Formula  Symmetry  Case  Theory  Remark  Result
β-Si3N4  P63/m  Hf on Si's site next to Si on N's site, in its lowest form at each charge  DD-r²SCAN  the supercell may bias an open shell's anisotropy; not checked against measurements  rate of change of formation energy with (001) in-plane biaxial tensile strain at charge 0 -396 meV/%; rate of change of the formation energy with uniaxial-stress tensile strain along [100], q = 0, lowest value over orientations -190 meV/%; strain derivative of the defect formation energy for uniaxial stress along [100] (tensile strain positive), charge state 0, maximum over defect orientations 9 meV/%
rhombohedral AlLaO3  -  Mg_Al–N_O complex, charge +2, C1 symmetry, local vibrational mode: the highest of 2 found about its light atoms  r²SCAN  its lab check passed, but had no case like this  harmonic vibrational wavenumber 913 1/cm; harmonic vibrational frequency with the defect's ¹⁴N replaced by ¹⁵N 903 1/cm